## CH2-bridged OSG (SiCOH) with CH2 at 25% of the bridging sites (modeled as Si32C16O48H32), reaction Si-C + H2S → Si-SH + H-C of one molecule with one Si-C bond, at one 1.86 Å bond picked as typical, with the attacked Si bonded to 2 O and 2 C, and the leaving C to 2 H and 2 Si at angles of 107°, 110° and 115° to the bond
PBE0-D3(BJ) on r2SCAN+rVV10 geometries results
remark: the glass is a bond-switching model
calculated Eg (Γ point, unreacted cell without the molecule): 7.13 eV
calculated Γ–Γ gap of the periodic cell at the reactant-complex geometry: 6.80 eV
calculated E_LUMO − E_HOMO at Γ for the TS cell: 5.00 eV
calculated Γ–Γ gap of the periodic cell in the product configuration: 6.77 eV